When an ordered monolayer of the carboxylic acid C11H5F17O2 (R-COOH → RCOO* + ½ H2, R = 1H,1H,2H,2H-perfluorodecyl) on bare Ir(111) substrate (coverage 2.62 molecules nm⁻², 1 per surface cell) is calculated with r2SCAN+rVV10 on rev-vdW-DF2 geometries (remark: not checked against measurements), the bare-surface work function Φ0 is 5.65 eV.
When an ordered monolayer of the phosphonic acid C18H39O3P (R-PO(OH)2 → RPO3* + H2, R = octadecyl) on bare Al(111) substrate (coverage 3.63 molecules nm⁻², 1 per surface cell) is calculated with rev-vdW-DF2 (remark: not checked against measurements), the bare-surface work function Φ0 is 4.28 eV.
We ran optB88-vdW on rev-vdW-DF2 geometries on an ordered monolayer of the carboxylic acid C5H10O2 (R-COOH → RCOO* + ½ H2, R = butyl) on bare Nb(110) substrate (coverage 4.34 molecules nm⁻², 1 per surface cell) (remark: not checked against measurements; noisy by about 0.05 eV) and found that its bare-surface work function Φ0 is 4.71 eV.
When an ordered monolayer of the carboxylic acid C9H18O2 (R-COOH → RCOO* + ½ H2, R = octyl) on bare tetragonal W2N(001), of the β-Mo2N type (5.46 molecules per nm², 1 per cell) is calculated with BEEF-vdW on rev-vdW-DF2 geometries (remark: not checked against measurements), the bare-surface work function Φ0 is 4.18 eV.
When an ordered monolayer of the alkyne C12H5F17 (R-C≡CH → RCC* + ½ H2, R = 1H,1H,2H,2H-perfluorodecyl) on bare Ru(0001) substrate (coverage 2.65 molecules nm⁻², 1 per surface cell) is calculated with optB88-vdW on rev-vdW-DF2 geometries (remark: not checked against measurements; noisy by about 0.05 eV), the bare-surface work function Φ0 is 5.33 eV.
We ran optB88-vdW on rev-vdW-DF2 geometries on an ordered monolayer of the carboxylic acid C11H5F17O2 (R-COOH → RCOO* + ½ H2, R = 1H,1H,2H,2H-perfluorodecyl) on bare CoSi2(111), ending in a Si-Co-Si trilayer (2.73 molecules per nm², 1 per cell) (remark: not checked against measurements; noisy by about 0.05 eV) and found that its bare-surface work function Φ0 is 5.31 eV.
We ran optB88-vdW on rev-vdW-DF2 geometries on an ordered monolayer of the thiol C11H25NS (R-SH → RS* + ½ H2, R = 11-aminoundecyl) on bare W(110) substrate (coverage 4.72 molecules nm⁻², 1 per surface cell) (remark: not checked against measurements; noisy by about 0.05 eV) and found that its bare-surface work function Φ0 is 5.07 eV.
We ran optB88-vdW on rev-vdW-DF2 geometries on an ordered monolayer of the alcohol C10H5F17O (R-OH → RO* + ½ H2, R = 1H,1H,2H,2H-perfluorodecyl) on bare Rh(111) substrate (coverage 3.22 molecules nm⁻², 2 per surface cell) (remark: not checked against measurements; noisy by about 0.05 eV) and found that its bare-surface work function Φ0 is 5.46 eV.
We ran BEEF-vdW on rev-vdW-DF2 geometries on an ordered monolayer of the carboxylic acid C7H6O2 (R-COOH → RCOO* + ½ H2, R = phenyl) on bare Ta(110) substrate (coverage 3.72 molecules nm⁻², 2 per surface cell) (remark: not checked against measurements) and found that its bare-surface work function Φ0 is 5.01 eV.
We ran optB88-vdW on rev-vdW-DF2 geometries on an ordered monolayer of the sulfonic acid C12H26O3S (R-SO3H → RSO3* + ½ H2, R = dodecyl) on bare Ag(111) (3.97 molecules per nm², 2 per cell) (remark: not checked against measurements; noisy by about 0.05 eV) and found that its bare-surface work function Φ0 is 4.81 eV.
When an ordered monolayer of the thiol C8H18S (R-SH → RS* + H*, R = octyl, H* on a surface anion) on bare RuO2(110) surface (coverage 5.1 molecules nm⁻², 2 per surface cell) is calculated with r2SCAN+rVV10 on rev-vdW-DF2 geometries (remark: not checked against measurements; r2SCAN+rVV10's magnetism here may be an artefact), the bare-surface work function Φ0 is 5.61 eV.
We ran optB88-vdW on rev-vdW-DF2 geometries on an ordered monolayer of the thiol C11H22S (R-SH → RS* + ½ H2, R = undec-10-enyl) on bare Co(0001) substrate (coverage 3.81 molecules nm⁻², 1 per surface cell) (remark: not checked against measurements; noisy by about 0.05 eV) and found that its bare-surface work function Φ0 is 5.23 eV.
When an ordered monolayer of the carboxylic acid C13H26O2 (R-COOH → RCOO* + ½ H2, R = dodecyl) on bare ZrN(100) (3.18 molecules per nm², 1 per cell) is calculated with optB88-vdW on rev-vdW-DF2 geometries (remark: not checked against measurements; noisy by about 0.05 eV), the bare-surface work function Φ0 is 2.70 eV.
We ran optB88-vdW on rev-vdW-DF2 geometries on an ordered monolayer of the carboxylic acid C7H5F9O2 (R-COOH → RCOO* + ½ H2, R = 1H,1H,2H,2H-perfluorohexyl) on bare Au(111) substrate (coverage 3.43 molecules nm⁻², 1 per surface cell) (remark: not checked against measurements; noisy by about 0.05 eV; without the herringbone reconstruction) and found that its bare-surface work function Φ0 is 5.49 eV.
We ran optB88-vdW on rev-vdW-DF2 geometries on an ordered monolayer of the carboxylic acid C13H26O2 (R-COOH → RCOO* + ½ H2, R = dodecyl) on bare Cu(110) substrate (coverage 5.58 molecules nm⁻², 1 per surface cell) (remark: not checked against measurements; noisy by about 0.05 eV) and found that its bare-surface work function Φ0 is 4.76 eV.
We ran BEEF-vdW on rev-vdW-DF2 geometries on an ordered monolayer of the thiol C12H26S (R-SH → RS* + ½ H2, R = dodecyl) on clean θ-TaN(0001) (Ta-terminated) (coverage 5.38 molecules nm⁻², 2 per surface cell) (remark: not checked against measurements) and found that its bare-surface work function Φ0 is 5.25 eV.
When an ordered monolayer of the phosphonic acid C10H6F17O3P (R-PO(OH)2 → RPO3H* + ½ H2, R = 1H,1H,2H,2H-perfluorodecyl) on bare Ti(0001) substrate (coverage 3.37 molecules nm⁻², 1 per surface cell) is calculated with r2SCAN+rVV10 on rev-vdW-DF2 geometries (remark: not checked against measurements; r2SCAN+rVV10's magnetism here may be an artefact), the bare-surface work function Φ0 is 4.63 eV.
We ran optB88-vdW on rev-vdW-DF2 geometries on an ordered monolayer of the phosphonic acid C12H27O3P (R-PO(OH)2 → RPO3H* + ½ H2, R = dodecyl) on bare RuAl(110) surface (coverage 3.19 molecules nm⁻², 2 per surface cell) (remark: not checked against measurements; r2SCAN+rVV10's magnetism here may be an artefact; noisy by about 0.05 eV) and found that its bare-surface work function Φ0 is 4.92 eV.
We ran optB88-vdW on rev-vdW-DF2 geometries on an ordered monolayer of the phosphonic acid C2H7O3P (R-PO(OH)2 → RPO3H* + ½ H2, R = ethyl) on bare Pt(111) substrate (coverage 5 molecules nm⁻², 1 per surface cell) (remark: not checked against measurements; noisy by about 0.05 eV) and found that its bare-surface work function Φ0 is 6.01 eV.
When an ordered monolayer of C6H6O (R-OH → RO* + ½ H2, R = phenyl) on bare TiN(100) surface (coverage 3.2 molecules nm⁻², 2 per surface cell) is calculated with optB88-vdW on rev-vdW-DF2 geometries (remark: not checked against measurements; noisy by about 0.05 eV), the bare-surface work function Φ0 is 3.19 eV.
When an ordered monolayer of the alkyne C6H10 (R-C≡CH → RCC* + ½ H2, R = butyl) on bare NiAl(110) surface (coverage 3.46 molecules nm⁻², 2 per surface cell) is calculated with optB88-vdW on rev-vdW-DF2 geometries (remark: not checked against measurements; noisy by about 0.05 eV), the bare-surface work function Φ0 is 4.89 eV.
We ran optB88-vdW on rev-vdW-DF2 geometries on an ordered monolayer of the phosphonic acid C4H11O3P (R-PO(OH)2 → RPO3H* + ½ H2, R = butyl) on bare Re(0001) substrate (coverage 5.08 molecules nm⁻², 1 per surface cell) (remark: not checked against measurements; noisy by about 0.05 eV) and found that its bare-surface work function Φ0 is 5.25 eV.